First-principles data

Ir3Au [R-3m] | SCAN | density of states within about 0.2 eV of the Fermi level: 0.877 states/eV per atom | mean Fermi velocity: 5.435 10⁵ m/s
Y2CoIr2Ni [C2/m] | HISS | density of states within about 0.2 eV of the Fermi level: 0.488 states/eV per atom
Fe2PdAl2B2 [Cmmm], -0.8% biaxial strain in the (001) plane | r2SCAN | density of states within about 0.2 eV of the Fermi level: 0.284 states/eV per atom | spin polarisation near the Fermi level: 10.49 % | largest spin moment on one atom: 1.521 μB
FePtGa2 intermetallic [#123], on the lattice of FeNiGa2 | PBEsol | density of states within about 0.2 eV of the Fermi level: 0.387 states/eV per atom | mean Fermi velocity: 3.539 10⁵ m/s | largest spin moment on one atom: 0.000 μB
NiAg8 intermetallic [#139], +6.75% shear strain between [001] and [100] | r2SCAN | density of states within about 0.2 eV of the Fermi level: 0.318 states/eV per atom | energy relative to the unstrained cell: 12.69 meV/atom | shear stress: 3.545 GPa
HfTiP (hafnium titanium phosphide) [#189], +1% uniaxial strain along [11-20] | rMS-RPBEl | density of states within about 0.2 eV of the Fermi level: 0.886 states/eV per atom | energy relative to the unstrained cell: 1.233 meV/atom | uniaxial stress, positive in tension: 2.321 GPa
TaCr4Al3 intermetallic [#123] | WC | density of states within about 0.2 eV of the Fermi level: 0.605 states/eV per atom | spin polarisation near the Fermi level: -15.80 % | largest spin moment on one atom: 2.514 μB
LaSm3N4 (lanthanum samarium nitride) [#221], -2.4% uniaxial strain along [110] | PBEsol (remark: doubtful: the average over energy may be far from the value at the Fermi level itself, and can even change the other way) | density of states within about 0.2 eV of the Fermi level: 2.465 states/eV per atom